DFT results

When an In atom (bonded to 6 O; 2.74 Å from the defect) at an O vacancy holding two H (charge +2; as one H on metal and a hydroxyl; the missing O was bonded to 1 Ga and 2 Zn; nearest metals Ga at 1.9 Å, Zn at 2.0 Å, Zn at 2.5 Å, Ga at 3.3 Å and Zn at 3.4 Å) in a-InGaZnO (In:Ga:Zn = 1:1:2) is calculated with LAK on r2SCAN geometries (remark: such values missed their lab check, which had only other elements; a learned potential made the glass), the ¹¹⁵In C_Q is 209 MHz.

We ran r2SCAN with semicore states on an In atom (bonded to 6 O at 2.08 to 2.30 Å) in amorphous In-Zn oxide (In:Zn = 2:1) (defect-free, quenched sample 3) (remark: such values missed their lab check, which had only other elements; a learned potential made the glass) and found that its ¹¹⁵In C_Q is -173 MHz.

We ran DFT-r2SCAN on an In atom (bonded to 6 O; 3.78 Å from the defect) at interstitial H (charge -1; as a hydroxyl; nearest metals Ga at 2.5 Å, In at 2.6 Å, In at 2.7 Å, Ga at 2.8 Å and In at 3.5 Å) in indium gallium oxide (amorphous, 2 In per 1 Ga) (remark: such values missed their lab check, which had only other elements; a learned potential made the glass; it may ionize in a larger cell; metals trap two of the electrons, and in HSE06 such forms are almost never as stable as charge +1) and found that its ¹¹⁵In C_Q is -160 MHz and its η (EFG) is 0.40.

We ran DFT-r2SCAN on an In atom (bonded to 5 O; to 6 O without the defect; 2.60 Å from the defect) at interstitial H (charge +1; as a hydroxyl; nearest metals Ga at 2.6 Å, In at 2.6 Å, In at 2.8 Å, In at 3.0 Å and In at 3.3 Å) in a-InGaZnO (In:Ga:Zn = 4:1:1) (remark: such values missed their lab check, which had only other elements; a learned potential made the glass; the structure isn't a minimum in HSE06; includes a lasting rearrangement of the glass) and found that its ¹¹⁵In C_Q is -126 MHz and its η (EFG) is 0.17.

We ran LAK on r2SCAN geometries on an In atom (bonded to 4 O at 2.03 to 2.13 Å) in indium zinc oxide (amorphous, 1 In per 1 Zn) (defect-free, quenched sample 6) (remark: such values missed their lab check, which had only other elements; a learned potential made the glass) and found that its ¹¹⁵In C_Q is -315 MHz.

When an In atom (neighbours O at 2.06, 2.08, 2.09, 2.20 and 2.29 Å; nearest metal In at 3.00 Å; 2.47 Å from the defect) at an O vacancy (charge +2; the missing O was bonded to 4 In; nearest metals In at 2.5 Å, In at 2.5 Å, In at 2.5 Å, In at 2.7 Å and In at 3.5 Å) in amorphous In2O3 is calculated with DFT-r2SCAN (remark: such values missed their lab check, which had only other elements; a learned potential made the glass), the ¹¹⁵In C_Q is 305 MHz and the η (EFG) is 0.16.

When an In atom (bonded to 5 O and 1 H; to 5 O without the defect; 2.20 Å from the defect) at an O vacancy with one H 3.6 Å away (charge -1; as H on metal; the missing O was bonded to 1 In, 2 Ga and 1 Zn; the metals nearest to the vacant site are Ga at 1.3 Å, In at 1.7 Å, Zn at 2.7 Å, Ga at 3.1 Å and Zn at 3.3 Å) in a-InGaZnO (In:Ga:Zn = 2:1:3) is calculated with HSE06 on r2SCAN geometries (remark: such values missed their lab check, which had only other elements; a learned potential made the glass; metals trap two of the electrons, and in HSE06 such forms are almost never as stable as charge +1), the ¹¹⁵In C_Q is 175 MHz.

We ran LAK on r2SCAN geometries on an In atom (neighbours O at 2.07, 2.17, 2.23, 2.41 and 2.45 Å; H at 1.78 Å; nearest metal Zn at 2.98 Å; 1.78 Å from the defect) at interstitial H (charge -1; as H on metal; nearest metals In at 1.8 Å, Zn at 2.7 Å, In at 2.8 Å, Zn at 2.9 Å and Zn at 2.9 Å) in indium zinc oxide (amorphous, 1 In per 5 Zn) (remark: such values missed their lab check, which had only other elements; a learned potential made the glass; usually not the lowest form at this charge; includes a lasting rearrangement of the glass) and found that its ¹¹⁵In C_Q is -429 MHz and its η (EFG) is 0.28.

We ran r2SCAN with semicore states on an In atom (bonded to 6 O at 2.10 to 2.42 Å) in indium zinc oxide (amorphous, 5 In per 1 Zn) (defect-free, quenched sample 3) (remark: such values missed their lab check, which had only other elements; a learned potential made the glass; the sign means little, as η is near 1) and found that its ¹¹⁵In C_Q is 120 MHz.

When an In atom (neighbours O at 2.11, 2.12, 2.14, 2.18 and 2.24 Å; nearest metal Zn at 3.13 Å; 2.67 Å from the defect) at interstitial H (charge +1; as a hydroxyl; nearest metals Zn at 2.4 Å, Zn at 2.4 Å, Zn at 2.4 Å, Zn at 2.6 Å and In at 2.7 Å) in a-InGaZnO (In:Ga:Zn = 1:1:4) is calculated with DFT-r2SCAN (remark: such values missed their lab check, which had only other elements; a learned potential made the glass; includes a lasting rearrangement of the glass), the ¹¹⁵In C_Q is 276 MHz and the η (EFG) is 0.30.

We ran DFT-r2SCAN on an In atom (bonded to 6 O; 3.60 Å from the defect) at an O vacancy (charge +2; the missing O was bonded to 1 In and 2 Ga; nearest metals Ga at 2.1 Å, In at 2.3 Å, Ga at 3.1 Å, Ga at 3.5 Å and In at 3.6 Å) in indium gallium oxide (amorphous, 1 In per 5 Ga) (remark: such values missed their lab check, which had only other elements; a learned potential made the glass) and found that its ¹¹⁵In C_Q is 244 MHz and its η (EFG) is 0.39.

We ran DFT-r2SCAN on an In atom (bonded to 5 O; to 6 O without the defect; 2.66 Å from the defect) at an O vacancy (charge 0; the missing O was bonded to 3 In and 1 Ga; nearest metals In at 1.7 Å, In at 2.0 Å, Ga at 2.4 Å, In at 2.7 Å and In at 3.6 Å) in indium gallium oxide (amorphous, 3 In per 1 Ga) (remark: such values missed their lab check, which had only other elements; a learned potential made the glass) and found that its ¹¹⁵In C_Q is 216 MHz and its η (EFG) is 0.70.

We ran LAK on r2SCAN geometries on an In atom (bonded to 5 O; to 6 O without the defect; 2.41 Å from the defect) at an O vacancy (charge 0; the missing O was bonded to 2 In and 1 Ga; nearest metals Zn at 1.5 Å, Ga at 1.8 Å, In at 2.2 Å, In at 2.4 Å and In at 3.7 Å) in amorphous In-Ga-Zn oxide (In:Ga:Zn = 1:2:1) (remark: such values missed their lab check, which had only other elements; a learned potential made the glass) and found that its ¹¹⁵In C_Q is -54 MHz.

When an In atom (bonded to 6 O at 2.10 to 2.57 Å) in a-InGaZnO (In:Ga:Zn = 3:2:1) (defect-free, quenched sample 8) is calculated with r2SCAN with semicore states (remark: such values missed their lab check, which had only other elements; a learned potential made the glass), the ¹¹⁵In C_Q is 296 MHz.

When an In atom (bonded to 4 O; 3.31 Å from the defect) at interstitial H (charge -1; as a hydroxyl; nearest metals Zn at 2.5 Å, Zn at 2.8 Å, In at 2.8 Å, In at 2.8 Å and Zn at 2.8 Å) in a-InGaZnO (In:Ga:Zn = 5:1:3) is calculated with DFT-r2SCAN (remark: such values missed their lab check, which had only other elements; a learned potential made the glass; it may ionize in a larger cell; metals trap two of the electrons, and in HSE06 such forms are almost never as stable as charge +1; includes a lasting rearrangement of the glass), the ¹¹⁵In C_Q is 203 MHz and the η (EFG) is 0.80.

When an In atom (bonded to 5 O; 3.97 Å from the defect) at an O vacancy holding one H (charge -1; as H on metal; the missing O was bonded to 2 In, 1 Ga and 1 Zn; nearest metals In at 1.7 Å, Zn at 2.2 Å, Ga at 2.3 Å, In at 3.1 Å and Ga at 3.4 Å) in a-InGaZnO (In:Ga:Zn = 2:3:1) is calculated with DFT-r2SCAN (remark: such values missed their lab check, which had only other elements; a learned potential made the glass; it may ionize in a larger cell; metals trap two of the electrons, and in HSE06 such forms are almost never as stable as charge +1; the sign means little, as η is near 1), the ¹¹⁵In C_Q is 219 MHz and the η (EFG) is 0.93.